[r2SCAN+rVV10] hexagonal AlN (10-10) grown on cubic HfN (100) (remark: this method missed its lab check): static permittivity of the film's bulk crystal along the normal = 7.74, electronic permittivity of the film's bulk crystal along the normal = 4.19
[r2SCAN+rVV10] Pm-3m LaAlO3(110), distorted by relaxation, on Fm-3m Rh(110) (remark: this method missed its lab check): static permittivity of the film's bulk crystal along the normal = 29.5, electronic permittivity of the film's bulk crystal along the normal = 4.48
[r2SCAN+rVV10] orthorhombic Si2N2O (110) grown on fcc Cu (100) (remark: this method missed its lab check): static permittivity of the film's bulk crystal along the normal = 5.92, electronic permittivity of the film's bulk crystal along the normal = 3.20
[r2SCAN+rVV10] TiO2 (101) (I4_1/amd) grown on rutile RuO2 (100) (remark: this method missed its lab check): static permittivity of the film's bulk crystal along the normal = 54.2, electronic permittivity of the film's bulk crystal along the normal = 6.12
[r2SCAN+rVV10] Fm-3m HfO2(111), distorted by relaxation, on P63/mmc Co(0001) (remark: this method missed its lab check): static permittivity of the film's bulk crystal along the normal = 31.9, electronic permittivity of the film's bulk crystal along the normal = 4.93
[r2SCAN+rVV10] monoclinic Al2O3 (100) grown on rutile RuO2 (101) (remark: this method missed its lab check): static permittivity of the film's bulk crystal along the normal = 8.03, electronic permittivity of the film's bulk crystal along the normal = 3.01
[r2SCAN+rVV10] rhombohedral LaAlO3 (11-20) (distorted by relaxation) grown on cubic CoSi2 (110) (remark: this method missed its lab check): static permittivity of the film's bulk crystal along the normal = 24.9, electronic permittivity of the film's bulk crystal along the normal = 4.45
[r2SCAN+rVV10] cubic SrF2 (110) grown on fcc Pt (110) (remark: this method missed its lab check): static permittivity of the film's bulk crystal along the normal = 6.49, electronic permittivity of the film's bulk crystal along the normal = 2.18
[r2SCAN+rVV10] Fd-3m MgAl2O4(110) on P42/mnm IrO2(100) (remark: this method missed its lab check): static permittivity of the film's bulk crystal along the normal = 7.88, electronic permittivity of the film's bulk crystal along the normal = 2.94
[r2SCAN+rVV10] perovskite LaLuO3 (100) grown on fcc Pd (100) (remark: this method missed its lab check): static permittivity of the film's bulk crystal along the normal = 25.0, electronic permittivity of the film's bulk crystal along the normal = 4.44
[r2SCAN+rVV10] monoclinic HfO2 (10-1) grown on cubic Fe (110) (remark: this method missed its lab check): static permittivity of the film's bulk crystal along the normal = 16.1, electronic permittivity of the film's bulk crystal along the normal = 4.43
[r2SCAN+rVV10] tetragonal MgF2 (100) grown on WS2 monolayer (remark: this method missed its lab check): static permittivity of the film's bulk crystal along the normal = 5.29, electronic permittivity of the film's bulk crystal along the normal = 1.96
[r2SCAN+rVV10] zircon-type HfSiO4 (101) grown on fcc Rh (100) (remark: this method missed its lab check): static permittivity of the film's bulk crystal along the normal = 11.4, electronic permittivity of the film's bulk crystal along the normal = 3.77
[r2SCAN+rVV10] cubic La2Hf2O7 (110) grown on hexagonal Ti (0001) (remark: this method missed its lab check): static permittivity of the film's bulk crystal along the normal = 24.9, electronic permittivity of the film's bulk crystal along the normal = 4.33
[r2SCAN+rVV10] Pnma SrZrO3(010) on Pm-3m RuAl(100) (remark: this method missed its lab check): static permittivity of the film's bulk crystal along the normal = 36.0, electronic permittivity of the film's bulk crystal along the normal = 4.25
[r2SCAN+rVV10] hexagonal BeO (10-10) grown on cubic RuAl (100) (remark: this method missed its lab check): static permittivity of the film's bulk crystal along the normal = 6.71, electronic permittivity of the film's bulk crystal along the normal = 2.95
[r2SCAN+rVV10] cubic HfO2 (111) (distorted by relaxation) grown on cubic NbN (100) (remark: this method missed its lab check): static permittivity of the film's bulk crystal along the normal = 31.9, electronic permittivity of the film's bulk crystal along the normal = 4.93
[r2SCAN+rVV10] cubic BaF2 (111) grown on cubic ZrN (100) (remark: this method missed its lab check): static permittivity of the film's bulk crystal along the normal = 7.33, electronic permittivity of the film's bulk crystal along the normal = 2.30
[r2SCAN+rVV10] cubic SrF2 (110) grown on fcc Au (110) (remark: this method missed its lab check): static permittivity of the film's bulk crystal along the normal = 6.49, electronic permittivity of the film's bulk crystal along the normal = 2.18
[r2SCAN+rVV10] hexagonal BN (0001) grown on fcc Ni (111) (remark: this method missed its lab check): static permittivity of the film's bulk crystal along the normal = 3.34, electronic permittivity of the film's bulk crystal along the normal = 2.77
[r2SCAN+rVV10] monoclinic Y2SiO5 (11-1) grown on hexagonal Ru (10-11) (remark: this method missed its lab check): static permittivity of the film's bulk crystal along the normal = 11.3, electronic permittivity of the film's bulk crystal along the normal = 3.33
[r2SCAN+rVV10] R-3c AlF3(01-12) on Im-3m W(100) (remark: this method missed its lab check): static permittivity of the film's bulk crystal along the normal = 4.84, electronic permittivity of the film's bulk crystal along the normal = 1.98
[r2SCAN+rVV10] Pnma LaYO3(100) on Fm-3m Au(110) (remark: this method missed its lab check): static permittivity of the film's bulk crystal along the normal = 27.6, electronic permittivity of the film's bulk crystal along the normal = 4.32
[r2SCAN+rVV10] tetragonal ZrO2 (101) grown on hexagonal WN (0001) (remark: this method missed its lab check): static permittivity of the film's bulk crystal along the normal = 49.9, electronic permittivity of the film's bulk crystal along the normal = 5.11
[r2SCAN+rVV10] Fm-3m HfO2(110), distorted by relaxation, on Fm-3m Pt(110), which rearranged (remark: this method missed its lab check): static permittivity of the film's bulk crystal along the normal = 31.9, electronic permittivity of the film's bulk crystal along the normal = 4.93
[r2SCAN+rVV10] Fm-3m SrF2(111) on monolayer MoTe2 (remark: this method missed its lab check): static permittivity of the film's bulk crystal along the normal = 6.49, electronic permittivity of the film's bulk crystal along the normal = 2.18
[r2SCAN+rVV10] pyrochlore La2Zr2O7 (110) grown on α-W (110) (remark: this method missed its lab check): static permittivity of the film's bulk crystal along the normal = 28.1, electronic permittivity of the film's bulk crystal along the normal = 4.48
[r2SCAN+rVV10] P4/nmm LaOCl(001) on P63mc MoN(10-10) (remark: this method missed its lab check): static permittivity of the film's bulk crystal along the normal = 10.5, electronic permittivity of the film's bulk crystal along the normal = 3.95
[r2SCAN+rVV10] hexagonal BeO (11-20) grown on face-centered cubic Ag (100) (remark: this method missed its lab check): static permittivity of the film's bulk crystal along the normal = 6.71, electronic permittivity of the film's bulk crystal along the normal = 2.95
[r2SCAN+rVV10] Fd-3m ZnGa2O4(110) on Pm-3m NiAl(110) (remark: this method missed its lab check): static permittivity of the film's bulk crystal along the normal = 10.5, electronic permittivity of the film's bulk crystal along the normal = 3.87
[r2SCAN+rVV10] SiO2 (100) (I-42d) grown on cubic NiAl (110) (remark: this method missed its lab check): static permittivity of the film's bulk crystal along the normal = 3.75, electronic permittivity of the film's bulk crystal along the normal = 2.20
[r2SCAN+rVV10] Fm-3m BaF2(111) on monolayer GaSe (remark: this method missed its lab check): static permittivity of the film's bulk crystal along the normal = 7.33, electronic permittivity of the film's bulk crystal along the normal = 2.30